Computed values

BaGa2B2O7 (Cmcm) was studied in HSE06 hybrid DFT, where its calculated least direct gap equals 6.03 eV, its density equals 4.55 g/cm³ and its energy above competing phases equals -7 meV/atom.
Pb2CdWO6 (Pc) was studied in r2SCAN meta-GGA, where its calculated least direct gap equals 3.01 eV.
Within r2SCAN+rVV10, BaGdCl5 (C2/c) is found to have a calculated least direct gap of 3.46 eV.
Within HSE06 hybrid DFT, Ag5AsS4Br2 (Amm2) is found to have a calculated least direct gap of 2.03 eV.
KCuMnS2 (Cccm) was studied in r2SCAN meta-GGA, where its calculated least direct gap equals 2.09 eV.
Within HSE06 hybrid DFT, Cs3CuAg2P2 (C2/m) is found to have a calculated least direct gap of 2.07 eV.
Within r2SCAN+U, Na2MnSiO4 (Pc) is found to have a calculated least direct gap of 3.06 eV.
Na2O2 (P63/mmc) was studied in DFT (PBE), where its calculated least direct gap equals 1.74 eV.
NiVO3 (C2/m) was studied in r2SCAN meta-GGA, where its calculated least direct gap equals 1.33 eV.
Cs2Na2HfTe4 (C222) was studied in HSE06 hybrid DFT, where its calculated least direct gap equals 2.91 eV and its density equals 4.07 g/cm³.
Within HSE06 hybrid DFT, Li2TiN2 (P-3m1) is found to have a calculated least direct gap of 2.63 eV, a density of 3.45 g/cm³ and an energy above competing phases of 19 meV/atom.
Within HSE06 hybrid DFT, Tl2Cd3(CN2)4 (P-3m1) is found to have a calculated least direct gap of 2.20 eV.
MgVO2 (R-3m) was studied in HSE06 hybrid DFT, where its calculated least direct gap equals 3.53 eV.
MgNbO3 (P-1) was studied in r2SCAN meta-GGA, where its calculated least direct gap equals 0.97 eV.
BeSiF6 (R-3) was studied in r2SCAN0, where its calculated least direct gap equals 12.86 eV, its density equals 3.49 g/cm³ and its energy above competing phases equals 95 meV/atom.
Within HSE06 hybrid DFT, Rb2GeBr6 (Fm-3m) is found to have a calculated least direct gap of 1.60 eV.
Co2TiO5 (Cc) was studied in r2SCAN+rVV10, where its calculated least direct gap equals 1.23 eV.
Within r2SCAN+U, LiV2F6 (P312) is found to have a calculated least direct gap of 0.35 eV.
Within HSE06+D3, FeF3·2H2O (C2/m) is found to have a calculated least direct gap of 5.03 eV and a density of 2.52 g/cm³.
ordered CsI0.5Br0.5 (P4/mmm) was studied in HSE06 hybrid DFT, where its calculated least direct gap equals 4.77 eV, its density equals 4.27 g/cm³ and its energy above competing phases equals 37 meV/atom.
Rb3AgAu2Bi2 (C2/m) was studied in HSE06 hybrid DFT, where its calculated least direct gap equals 1.47 eV.
scandium oxide bromide (Pmmn) was studied in HSE06 hybrid DFT, where its calculated least direct gap equals 4.86 eV.
CdV2O5Cl2 (C2/m) was studied in HSE06 hybrid DFT, where its calculated least direct gap equals 1.54 eV.
calcium tin oxide (R-3) was studied in HSE06 hybrid DFT, where its calculated least direct gap equals 5.07 eV.
Within HSE06 hybrid DFT, PbSnMo2S6 (P1) is found to have a calculated least direct gap of 1.16 eV.
Within r2SCAN+rVV10, Cs3Au3Sb2 (R-3m) is found to have a calculated least direct gap of 1.55 eV.
Tl3SbTeSe2 (P31) was studied in r2SCAN+rVV10, where its calculated least direct gap equals 1.08 eV.
cesium tin triiodide (P63) was studied in HSE06 hybrid DFT, where its calculated least direct gap equals 3.56 eV, its density equals 3.59 g/cm³ and its energy above competing phases equals 69 meV/atom.
Within HSE06 hybrid DFT, RaBiCuS3 (P4/nmm) is found to have a calculated least direct gap of 0.65 eV.
Li2HfI6 (P312) was studied in HSE06 hybrid DFT, where its calculated least direct gap equals 2.91 eV.
Within r2SCAN+U, Li3Co5O8 (R-3m) is found to have a calculated least direct gap of 1.78 eV.
Within HSE06 hybrid DFT, ordered CsI0.8Br0.2 (R-3m) is found to have a calculated least direct gap of 5.11 eV.